{"compound": "La2Ir4InGe3", "space_group": "P-4m2", "method": "DFT-r2SCAN", "absorptive part of the interband relative permittivity at 0.5 eV": 31, "absorptive part of the interband relative permittivity at 0.75 eV": 43, "absorptive part of the interband relative permittivity at 1 eV": 29, "absorptive part of the interband relative permittivity at 1.25 eV": 26, "absorptive part of the interband relative permittivity at 1.5 eV": 21, "absorptive part of the interband relative permittivity at 2 eV": 17}
{"compound": "BaPt2Ga", "space_group": "Pmmn", "method": "DFT-r2SCAN", "absorptive part of the interband relative permittivity at 3 eV": 8.5, "absorptive part of the interband relative permittivity at 5 eV": 5.1}
{"compound": "Rh2GeSi", "space_group": "Pmn21", "method": "DFT-r2SCAN", "absorptive part of the interband relative permittivity at 0.5 eV": 24, "absorptive part of the interband relative permittivity at 0.75 eV": 9.5, "absorptive part of the interband relative permittivity at 1 eV": 7.0, "absorptive part of the interband relative permittivity at 1.25 eV": 7.9, "absorptive part of the interband relative permittivity at 1.5 eV": 8.9, "absorptive part of the interband relative permittivity at 2 eV": 16}
{"compound": "C18H16BrS8", "space_group": "P-1", "method": "r2SCAN+rVV10", "absorptive part of the interband relative permittivity at 3 eV": 2.9, "absorptive part of the interband relative permittivity at 5 eV": 1.4}
{"compound": "HfCr2", "space_group": "Fd-3m", "method": "DFT-r2SCAN", "absorptive part of the interband relative permittivity at 0.5 eV": 49, "absorptive part of the interband relative permittivity at 0.75 eV": 53, "absorptive part of the interband relative permittivity at 1 eV": 50, "absorptive part of the interband relative permittivity at 1.25 eV": 43, "absorptive part of the interband relative permittivity at 1.5 eV": 40, "absorptive part of the interband relative permittivity at 2 eV": 31}
{"compound": "MgIrIn", "space_group": "P42/mmc", "method": "DFT-r2SCAN", "absorptive part of the interband relative permittivity at 0.5 eV": 7.9, "absorptive part of the interband relative permittivity at 0.75 eV": 3.0, "absorptive part of the interband relative permittivity at 1 eV": 4.2, "absorptive part of the interband relative permittivity at 1.25 eV": 4.3, "absorptive part of the interband relative permittivity at 1.5 eV": 4.4, "absorptive part of the interband relative permittivity at 2 eV": 5.0}
{"compound": "LaPd5Ga7", "space_group": "Imm2", "method": "DFT-r2SCAN", "absorptive part of the interband relative permittivity at 0.5 eV": 98, "absorptive part of the interband relative permittivity at 0.75 eV": 76, "absorptive part of the interband relative permittivity at 1 eV": 46, "absorptive part of the interband relative permittivity at 1.25 eV": 33, "absorptive part of the interband relative permittivity at 1.5 eV": 26, "absorptive part of the interband relative permittivity at 2 eV": 18}
{"compound": "LaNi2SnSb", "space_group": "P4/nmm", "method": "DFT-r2SCAN", "absorptive part of the interband relative permittivity at 3 eV": 11, "absorptive part of the interband relative permittivity at 5 eV": 7.3}
{"compound": "NiPtZn2", "space_group": "Pmmn", "method": "DFT-r2SCAN", "absorptive part of the interband relative permittivity at 0.5 eV": 30, "absorptive part of the interband relative permittivity at 0.75 eV": 18, "absorptive part of the interband relative permittivity at 1 eV": 18, "absorptive part of the interband relative permittivity at 1.25 eV": 19, "absorptive part of the interband relative permittivity at 1.5 eV": 17, "absorptive part of the interband relative permittivity at 2 eV": 18}
{"compound": "La2Ag15In2", "space_group": "R-3m", "method": "DFT-r2SCAN", "absorptive part of the interband relative permittivity at 3 eV": 6.0, "absorptive part of the interband relative permittivity at 5 eV": 4.6}
{"compound": "La2Pd6Sb3", "space_group": "P-62m", "method": "DFT-r2SCAN", "absorptive part of the interband relative permittivity at 0.5 eV": 76, "absorptive part of the interband relative permittivity at 0.75 eV": 36, "absorptive part of the interband relative permittivity at 1 eV": 32, "absorptive part of the interband relative permittivity at 1.25 eV": 31, "absorptive part of the interband relative permittivity at 1.5 eV": 22, "absorptive part of the interband relative permittivity at 2 eV": 19}
{"compound": "Ag5AuSe4", "space_group": "C2/m", "method": "DFT-r2SCAN", "absorptive part of the interband relative permittivity at 3 eV": 8.9, "absorptive part of the interband relative permittivity at 5 eV": 7.1}
{"compound": "CaPdAlSi2", "space_group": "I-4m2", "method": "DFT-r2SCAN", "absorptive part of the interband relative permittivity at 3 eV": 17, "absorptive part of the interband relative permittivity at 5 eV": 7.7}
{"compound": "La2Ru5Ga9", "space_group": "I4/mmm", "method": "DFT-r2SCAN", "absorptive part of the interband relative permittivity at 0.5 eV": 12, "absorptive part of the interband relative permittivity at 0.75 eV": 21, "absorptive part of the interband relative permittivity at 1 eV": 22, "absorptive part of the interband relative permittivity at 1.25 eV": 26, "absorptive part of the interband relative permittivity at 1.5 eV": 24, "absorptive part of the interband relative permittivity at 2 eV": 19}
{"compound": "Ta4Ni9Cu3", "space_group": "Pmm2", "method": "DFT-r2SCAN", "absorptive part of the interband relative permittivity at 3 eV": 22, "absorptive part of the interband relative permittivity at 5 eV": 11}
{"compound": "Ba2Al7Sn", "space_group": "P-4m2", "method": "DFT-r2SCAN", "absorptive part of the interband relative permittivity at 0.5 eV": 22, "absorptive part of the interband relative permittivity at 0.75 eV": 26, "absorptive part of the interband relative permittivity at 1 eV": 25, "absorptive part of the interband relative permittivity at 1.25 eV": 25, "absorptive part of the interband relative permittivity at 1.5 eV": 27, "absorptive part of the interband relative permittivity at 2 eV": 30}
{"compound": "La6Ir4Pd", "space_group": "I-42m", "method": "DFT-r2SCAN", "absorptive part of the interband relative permittivity at 3 eV": 19, "absorptive part of the interband relative permittivity at 5 eV": 9.4}
{"compound": "HfTi5Mn4", "space_group": "P4/mmm", "method": "DFT-r2SCAN", "absorptive part of the interband relative permittivity at 3 eV": 20, "absorptive part of the interband relative permittivity at 5 eV": 9.7}
{"compound": "Cu3TiS4", "space_group": "P-43m", "method": "DFT-r2SCAN", "absorptive part of the interband relative permittivity at 0.5 eV": 14, "absorptive part of the interband relative permittivity at 0.75 eV": 14, "absorptive part of the interband relative permittivity at 1 eV": 5.9, "absorptive part of the interband relative permittivity at 1.25 eV": 4.1, "absorptive part of the interband relative permittivity at 1.5 eV": 2.4, "absorptive part of the interband relative permittivity at 2 eV": 11}
{"compound": "Sc4Rh7P6", "space_group": "Im-3m", "method": "DFT-r2SCAN", "absorptive part of the interband relative permittivity at 3 eV": 15, "absorptive part of the interband relative permittivity at 5 eV": 8.9}
{"compound": "WMo", "space_group": "P4/nmm", "method": "DFT-r2SCAN", "absorptive part of the interband relative permittivity at 0.5 eV": 29, "absorptive part of the interband relative permittivity at 0.75 eV": 25, "absorptive part of the interband relative permittivity at 1 eV": 22, "absorptive part of the interband relative permittivity at 1.25 eV": 18, "absorptive part of the interband relative permittivity at 1.5 eV": 20, "absorptive part of the interband relative permittivity at 2 eV": 29}
{"compound": "Sr2Ga3Al4Ge", "space_group": "P-4m2", "method": "DFT-r2SCAN", "absorptive part of the interband relative permittivity at 0.5 eV": 30, "absorptive part of the interband relative permittivity at 0.75 eV": 23, "absorptive part of the interband relative permittivity at 1 eV": 19, "absorptive part of the interband relative permittivity at 1.25 eV": 17, "absorptive part of the interband relative permittivity at 1.5 eV": 19, "absorptive part of the interband relative permittivity at 2 eV": 27}
{"compound": "LaPdGa3", "space_group": "Cmcm", "method": "DFT-r2SCAN", "absorptive part of the interband relative permittivity at 3 eV": 15, "absorptive part of the interband relative permittivity at 5 eV": 8.4}
{"compound": "YRhPd4", "space_group": "Cmmm", "method": "DFT-r2SCAN", "absorptive part of the interband relative permittivity at 0.5 eV": 74, "absorptive part of the interband relative permittivity at 0.75 eV": 45, "absorptive part of the interband relative permittivity at 1 eV": 47, "absorptive part of the interband relative permittivity at 1.25 eV": 33, "absorptive part of the interband relative permittivity at 1.5 eV": 28, "absorptive part of the interband relative permittivity at 2 eV": 19}